Crystal; Case; Theory; Remark; G(products) − G(reactants) at 25 °C [kJ/mol]
aqueous reaction H3PO4 + C6H10O3Si2 (SMILES O[Si](O)(O[SiH3])c1ccccc1) → C6H9O6PSi (SMILES O=P(O)(O)O[Si](O)(O)c1ccccc1) + SiH3(OH); solutes in molecular (undissociated) form, 1 M in pure water, implicit solvation only; PBE0-D3(BJ)/SMD//B3LYP-D4; checked against only a few measurements; 7.7
the aqueous reaction SiH(CH3)3 + H2O2 → Si(OH)(CH3)3 + H2O; undissociated molecules at 1 mol/L in pure water, no explicit solvent; DLPNO-CCSD(T)/CBS//B3LYP-D4 plus ωB97M-V/SMD solvation; checked against only a few measurements; -446.6
the aqueous reaction NH2OH + Si(SiH3)4 → Si(ONH2)(SiH3)3 + SiH4; undissociated molecules at 1 mol/L in pure water, no explicit solvent; ωB97M-V/C-PCM//B3LYP-D4; checked against only a few measurements; -44.8
the aqueous reaction H3PO4 + Si(SiH3)(OSiH3)3 → Si(SiH3)(OSiH3)2(OP(O)(OH)2) + SiH3(OH); undissociated molecules at 1 mol/L in pure water, no explicit solvent; PBE0-D3(BJ)/SMD//B3LYP-D4; checked against only a few measurements; 14.4
reaction of SiHF2(SiH3) with S(O)2(OH)(OOH) in water to give H2SO4 and SiF2(OH)(SiH3); solutes in molecular (undissociated) form, 1 M in pure water, implicit solvation only; r2SCAN-D4/SMD//B3LYP-D4; checked against only a few measurements; -466.7
reaction of NH2OH with GeH(OH)(GeH3)2 in water to give GeH(OH)(GeH3)(ONH2) and GeH4; solutes in molecular (undissociated) form, 1 M in pure water, implicit solvation only; DLPNO-CCSD(T)/CBS//B3LYP-D4 plus ωB97M-V/SMD solvation; checked against only a few measurements; -4.7
the aqueous reaction HF + [SiF3(SiH2BH3)]⁻ → SiF4 + [SiH3(BH3)]⁻; undissociated molecules at 1 mol/L in pure water, no explicit solvent; DLPNO-CCSD(T)/CBS//B3LYP-D4 plus ωB97M-V/SMD solvation; "checked against only a few measurements; the continuum hydrates HF too weakly; continuum solvation is poor at so high a charge"; -110.7
the aqueous reaction Si(OH)2(NHSiH3)(OP(O)(OH)2) + H2O2 → SiH3(NH2) + Si(OH)2(OOH)(OP(O)(OH)2); undissociated molecules at 1 mol/L in pure water, no explicit solvent; r2SCAN-D4/SMD//B3LYP-D4; checked against only a few measurements; -17.7